First-principles data

Task: estimate the r²SCAN result for Ta₃Sb₂S₆ (space group P6₃/mcm, no. 193).
Answer: imaginary part of the dielectric constant due to interband transitions at 3 eV 9.2 and imaginary part of the dielectric constant due to interband transitions at 5 eV 7.9

Q: What does r²SCAN give for AuYLaSi₃ (space group Fmmm, no. 69)?
A: The V_zz at the La nucleus is -3.24 ×10²¹ V/m², the η of the EFG at La is 0.96, the magnitude of the La quadrupole coupling constant is 16.1 MHz, the highest ν_NQR(La) is 3.12 MHz, the V_zz at the Y nucleus is -3.23 ×10²¹ V/m² and the η of the EFG at Y is 0.37.

Q: What does r²SCAN+rVV10 give for the 119Sn Mössbauer spectrum of Sn₄Sb₃ (space group R3̄m, no. 166)?
A: The mean isomer shift δ with respect to CaSnO₃ or SnO₂ is 2.69 mm/s.

Q: What does r²SCAN give for PtIrRhHf (space group Pmmm, no. 47)?
A: The maximum ρλ over the transport axes is 11.5 ×10⁻¹⁶ Ω m².

Task: estimate the r²SCAN+U result for Cr₂Ba₂KF₁₁ (space group I4/mmm, no. 139).
Answer: n-type DOS effective mass 4.1 mₑ, effective conduction band density of states (300 K) 2.1e+20 cm⁻³, gap to the next-higher conduction band in the same spin channel 0.20 eV, hole effective mass 34 mₑ, DOS effective mass m*_DOS (holes) 18 mₑ and effective density of states in the valence band at 300 K 2e+21 cm⁻³

Task: estimate the r²SCAN result for V6MnSi (space group Pm-3).
Answer: magnetic moment 0.01 μB per atom

Task: estimate the r²SCAN result for LaScGe (space group I4/mmm).
Answer: 5d orbital population per La atom (occupied states) 2.2, La 5d-band center vs. E_F (occupied states) -1.56 eV, 4f orbital population per La atom (occupied states) 0.1, La 4f-band center vs. E_F (occupied states) -1.24 eV, 3d orbital population per Sc atom (occupied states) 1.7 and Sc 3d-band center vs. E_F (occupied states) -1.42 eV

Task: estimate the r²SCAN+rVV10 result for the 121Sb Mössbauer spectrum of Zn₂SbBr (space group I4̄2d, no. 122).
Answer: Sb Mössbauer isomer shift with respect to InSb 1.52 mm/s, quadrupolar coupling constant at the Sb nucleus 0.44 mm/s, V_zz at the Sb nucleus -1.01 ×10²¹ V/m² and η of the EFG at Sb 0.00

Q: What does r²SCAN+U shifted to the HSE06 gap give for CrAl₂Li₂SbO₈ (space group Cm, no. 8)?
A: The 589 nm refractive index along an indicatrix axis inclined at 18° to a is 1.85, the principal refractive index at 589 nm (axis inclined 18° to c) is 1.87 and the refractive index along the b axis at 589 nm is 1.88.

Q: What does GW (G0W0@r²SCAN) give for Na₂SeO₄ (space group Fddd, no. 70)?
A: The calculated smallest direct gap is 7.54 eV, the VBM quasiparticle weight Z is 0.79, the quasiparticle renormalization factor Z at the CBM is 0.86, the bandgap calculated with spin–orbit coupling (SOC) is 7.47 eV and the calculated direct band gap with SOC is 7.54 eV.

Task: estimate the r²SCAN result for CoMnHf₂ (space group Fm3̄m, no. 225).
Answer: bare conduction-electron plasma energy E_p 3.35 eV, lowest plasmon excitation energy 18.91 eV, fraction of incident sunlight absorbed by an opaque specimen 45 %, T_lum (film thickness 10 nm) 23 % and interband ε_2 averaged over 800–2500 nm 38

Q: What does HSE give for RbHSO₄ (space group P2₁/c, no. 14)?
A: The calculated smallest direct gap is 7.39 eV and the bandgap calculated with spin–orbit coupling (SOC) is 7.39 eV.

Q: What does r²SCAN+U give for CoLiNa₂F₆ (space group I4/m, no. 87)?
A: The mean Na Bader volume is 8.4 Å³, the mean Li Bader volume is 2.8 Å³, the mean Co Bader volume is 6.8 Å³ and the mean F Bader volume is 13.1 Å³.

Q: What does r²SCAN give for PdNi₂ (space group Fd3̄m, no. 227)?
A: The CIELAB lightness L* is 84, the a* is -2, the CIE 1976 b* coordinate is -2 and the C*_ab is 3.

Task: estimate the r²SCAN result for GaZnPdIr (space group F4̄3m, no. 216).
Answer: C_abs/V of a small sphere in water (400–700 nm) 22 μm²/μm³ and C_abs/V of a small sphere in water (700–1350 nm) 6.5 μm²/μm³

Q: What does HSE give for GeIrO4 (space group Cmmm)?
A: The calculated smallest direct gap is 0.84 eV.